| compound | case | functional | remark | shortest interfacial N-La bond, adsorbate N to substrate La [Å] | maximum adsorption-induced C–N bond length change [Å] |
|---|---|---|---|---|---|
| HNMe2 adsorbed on fluorinated hexagonal La2O3(0001), with 15.0 F per nm² | undissociated, 0.83 molecules/nm² | r²SCAN+rVV10 | one of several forms of this termination; the surface is metastable, as it has a lower form | 2.65 | 0.015 |